DFT results

## periodic bulk crystal of CuCl (F-43m), etch reaction CuCl(s) + Hacac(g) → Cu(acac)(g) + HCl(g)
ωB97M-V//r2SCAN+rVV10 results
remark: only r2SCAN+rVV10 has a lab check's verdict
overall reaction energy per atom removed: 2.59 eV

## bulk Y2O3 (Ia-3), etch reaction 1/2 Y2O3(s) + 3 Htfac(g) → Y(tfac)3(g) + 1.5 H2O(g) (tfac = trifluoroacetylacetonate)
r2SCAN+rVV10 results
overall reaction energy per atom removed: -0.42 eV

## fluorinated (1̄11) surface of monoclinic ZrO₂ with 18.0 F atoms per nm², reaction Zr* + 4 F* + H2(g) → Zr vacancy + ZrHF3(g) + HF(g) at a top Zr atom (originally bonded to 6 F; already out on the surface, 6.4 Å from its lattice site), rebuilt surface, 1.33 nm² simulation cell
r2SCAN+rVV10 results
remark: this method missed its lab check on which materials etch; the surface has many rebuilt forms, and lower ones may exist; the surface is metastable, as it has a lower form
overall reaction energy per atom removed: 4.78 eV

## SnF₄ (001), reaction Sn* + 4 F* + N2H4(g) → Sn vacancy + SnF4(N2H4)(g) at a top Sn atom (originally bonded to 6 F), surface unit cell of 1.65 nm²
ωB97M-V//r2SCAN+rVV10 results
remark: not checked against measurements
overall reaction energy per atom removed: 2.96 eV